{"compound": "Li2HfF6", "space_group": "P-31m", "system": "(10-10) surface, 8.6 Å film", "method": "PBEsol", "mean distance to the nearest neighbour [Å]": 1.945, "distance between the film's outermost nuclei [Å]": 7.130, "shortest distance between two atoms [Å]": 1.874}
{"compound": "ZnCdMgTe3 (10-10)", "space_group": "P63mc", "system": "7.7-Å-thick slab", "method": "PBEsol", "mean distance to the nearest neighbour [Å]": 2.677, "distance between the film's outermost nuclei [Å]": 5.909, "shortest distance between two atoms [Å]": 2.530}
{"compound": "MgSiN2 (11-20)", "space_group": "P3m1", "system": "6.2-Å-thick slab", "method": "PBEsol", "mean distance to the nearest neighbour [Å]": 1.764, "distance between the film's outermost nuclei [Å]": 5.181, "shortest distance between two atoms [Å]": 1.633}
{"compound": "ordered Zr0.5Ti0.5O2 (100)", "space_group": "C2/m", "system": "10.1-Å-thick slab", "method": "PBEsol", "mean distance to the nearest neighbour [Å]": 1.963, "distance between the film's outermost nuclei [Å]": 9.017, "shortest distance between two atoms [Å]": 1.902}
{"compound": "Mo2W (010)", "space_group": "C2/m", "system": "4.4-Å-thick slab", "method": "PBEsol", "mean distance to the nearest neighbour [Å]": 2.550, "distance between the film's outermost nuclei [Å]": 2.038, "shortest distance between two atoms [Å]": 2.549}
{"compound": "L10 PtPd (101)", "system": "11.2-Å-thick slab", "method": "PBEsol", "mean distance to the nearest neighbour [Å]": 2.728, "distance between the film's outermost nuclei [Å]": 9.057, "shortest distance between two atoms [Å]": 2.709}
{"compound": "WC-type NbN (11-20)", "system": "10.3-Å-thick slab", "method": "PBEsol", "mean distance to the nearest neighbour [Å]": 2.154, "distance between the film's outermost nuclei [Å]": 8.618, "shortest distance between two atoms [Å]": 2.046}
{"compound": "TiP (11-20)", "space_group": "P63/mmc", "system": "3.5-Å-thick slab", "method": "PBEsol", "mean distance to the nearest neighbour [Å]": 2.378, "distance between the film's outermost nuclei [Å]": 2.295, "shortest distance between two atoms [Å]": 2.377}
{"compound": "ordered AlP0.75As0.25 (11-20)", "space_group": "R3m", "system": "9.8-Å-thick slab", "method": "PBEsol", "mean distance to the nearest neighbour [Å]": 2.355, "distance between the film's outermost nuclei [Å]": 8.515, "shortest distance between two atoms [Å]": 2.318}
{"compound": "SnAuAg (100)", "space_group": "I4mm", "system": "3.7-Å-thick slab", "method": "PBEsol", "mean distance to the nearest neighbour [Å]": 2.756, "distance between the film's outermost nuclei [Å]": 1.872, "shortest distance between two atoms [Å]": 2.749}
{"compound": "CoFe (010)", "space_group": "Cmmm", "system": "8.1-Å-thick slab", "method": "PBE", "mean distance to the nearest neighbour [Å]": 2.411, "distance between the film's outermost nuclei [Å]": 6.183, "shortest distance between two atoms [Å]": 2.372}
{"compound": "Al2Ru4NbTi (10-10)", "space_group": "R-3m", "system": "5.0-Å-thick slab", "method": "PBE", "mean distance to the nearest neighbour [Å]": 2.500, "distance between the film's outermost nuclei [Å]": 3.681, "shortest distance between two atoms [Å]": 2.387}
{"compound": "NbCoSn", "space_group": "F-43m", "system": "(110) surface, 6.2 Å film", "method": "PBEsol", "mean distance to the nearest neighbour [Å]": 2.488, "distance between the film's outermost nuclei [Å]": 4.477, "shortest distance between two atoms [Å]": 2.404}
{"compound": "ZnSnSe2", "space_group": "R3m", "system": "freestanding sheet, number of layers: 1", "method": "PBE+D3(BJ)", "mean distance to the nearest neighbour [Å]": 2.566, "height between the outermost atoms [Å]": 4.909, "lattice constant a [Å]": 3.996}
{"compound": "PbMg (100)", "space_group": "Pmma", "system": "13.3-Å-thick slab", "method": "PBEsol", "mean distance to the nearest neighbour [Å]": 3.171, "distance between the film's outermost nuclei [Å]": 10.62, "shortest distance between two atoms [Å]": 3.160}
{"compound": "CdGePAs (11-20)", "space_group": "R3m", "system": "6.2-Å-thick slab", "method": "PBEsol", "mean distance to the nearest neighbour [Å]": 2.363, "distance between the film's outermost nuclei [Å]": 4.777, "shortest distance between two atoms [Å]": 2.223}